Simulation summary

r²SCAN gives an O atom (bonded to 1 In, 1 Ga and 2 Zn; 3.38 Å from the defect) at an O vacancy (charge 0; the missing O was bonded to 2 Ga and 1 Zn; nearest metals In at 2.1 Å, Zn at 2.1 Å, Ga at 2.2 Å, Ga at 2.9 Å and In at 3.2 Å) in InGaZnO4 in the amorphous phase (remark: not checked against measurements; a learned potential made the glass; with the core hole its sign may differ) an initial-state oxygen 1s core-electron binding energy minus its mean value in the film without defects of 0.60 eV and an initial-state O 1s core-level shift (CLS) from the same atom's binding energy in the pristine structure of 0.01 eV.